Crystal & Symmetry & Method & Result \\
\hline
HKMo3Te3 & P63/m & r²SCAN+rVV10 & crystallographic density D_x 6.38 g/cm³; cohesive energy 4.03 eV/atom \\
AgAsCl6Rb2 & I4/m & r²SCAN+rVV10 & crystallographic density D_x 3.52 g/cm³; cohesive energy 3.02 eV/atom \\
KZnAsO4 & Cc & r2SCAN meta-GGA & crystallographic density D_x 3.74 g/cm³; decomposition energy (negative if stable) -23 meV atom⁻¹; cohesive energy 4.10 eV/atom \\
Li2Rh & P6/mmm & DFT (PBEsol) & crystallographic density D_x 4.97 g/cm³; DOS at E_F 0.36 per eV per atom \\
H2Nb2SbTe3 & Pm & r2SCAN meta-GGA & crystallographic density D_x 6.75 g/cm³; cohesive energy 3.74 eV/atom; DOS at E_F 0.30 per eV per atom \\
As2CuSc & P4/nmm & r²SCAN+rVV10 & crystallographic density D_x 6.43 g/cm³; decomposition energy (negative if stable) -4 meV atom⁻¹; cohesive energy 4.43 eV/atom; DOS at E_F 0.20 per eV per atom \\
CsMg2InF6 & Fm-3m & r²SCAN+rVV10 & crystallographic density D_x 4.89 g/cm³; decomposition energy (negative if stable) 90 meV atom⁻¹; cohesive energy 4.49 eV/atom \\
CdHgSiTe4 & P-421m & r²SCAN+rVV10 & crystallographic density D_x 5.99 g/cm³; cohesive energy 2.64 eV/atom \\
Ag2HfMnS4 & Pm & r²SCAN+rVV10 & crystallographic density D_x 5.94 g/cm³; decomposition energy (negative if stable) 33 meV atom⁻¹; cohesive energy 4.56 eV/atom \\
Cl3CsZn & Amm2 & r²SCAN+rVV10 & crystallographic density D_x 3.63 g/cm³; decomposition energy (negative if stable) 17 meV atom⁻¹; cohesive energy 3.12 eV/atom \\
HMoO6V & Cm & r2SCAN meta-GGA & crystallographic density D_x 3.54 g/cm³; decomposition energy (negative if stable) 37 meV atom⁻¹; cohesive energy 5.32 eV/atom \\
Ir8NiRh & P4/m & r2SCAN meta-GGA & crystallographic density D_x 20.37 g/cm³; decomposition energy (negative if stable) 19 meV atom⁻¹; cohesive energy 6.70 eV/atom; DOS at E_F 1.09 per eV per atom \\
Ru6Sn5Y3 & Immm & r2SCAN meta-GGA & crystallographic density D_x 8.68 g/cm³; decomposition energy (negative if stable) 83 meV atom⁻¹; cohesive energy 5.12 eV/atom; DOS at E_F 0.57 per eV per atom \\
Li2ReSi3Ti3 & Amm2 & r2SCAN meta-GGA & crystallographic density D_x 5.49 g/cm³; decomposition energy (negative if stable) 147 meV atom⁻¹; cohesive energy 4.78 eV/atom; DOS at E_F 0.53 per eV per atom \\
Br2H4InN & P-42m & r²SCAN+rVV10 & crystallographic density D_x 3.91 g/cm³; cohesive energy 3.09 eV/atom \\
LiNSr & P42/mmc & r²SCAN+rVV10 & crystallographic density D_x 3.37 g/cm³; decomposition energy (negative if stable) -16 meV atom⁻¹; cohesive energy 3.43 eV/atom \\